B3 AlP by r2SCAN -> lattice parameter a 16.44 Å; vs experiment: a = 5.451 Å (cubic)